transition-state theory on optB88-vdW//r2SCAN+rVV10 gives the reaction RuCpEt(CO)2 → Ru(C5H5)Et(CO)* + CO (RuCpEt(CO)2 = dicarbonyl(cyclopentadienyl)(ethyl)ruthenium) at a full inhibitor layer of acetylacetone (enol) (bound by Hacac + NH2* → C5H7O2* + NH3; 3.4 per nm²) on amorphous Si3N4 with 4.3 NH2 and 4.3 NH per nm² (1.16 nm² cell, gas at 10 Pa) (remark: not checked against measurements; a structure isn't fully relaxed; from a constrained structure, not a true saddle; its edge-sharing tetrahedra may be unusually reactive; one patch of a glass that a learned potential made; the slab has a lower form; with estimated vibrations) a decadic logarithm of the rate coefficient in s⁻¹ for reaction out of the adsorbed state at 250 °C of -58.9.

transition-state theory on rev-vdW-DF2//r2SCAN+rVV10 predicts that the reaction [C2H3O2]* + AlMe3 → Me* + [C2H3O2]AlMe2 (AlMe3 = trimethylaluminium) at a full inhibitor layer of acetic acid (bound by AcOH + OH* → C2H3O2* + H2O; 3.4 per nm²) on amorphous SiO2 with 4.1 OH per nm² (1.45 nm² cell, gas at 10 Pa) (remark: not checked against measurements; from a constrained structure, not a true saddle; one patch of a glass that a learned potential made; the slab has a lower form; with estimated vibrations) has a decadic logarithm of the rate coefficient in s⁻¹ for reaction out of the adsorbed state at 250 °C of 1.5.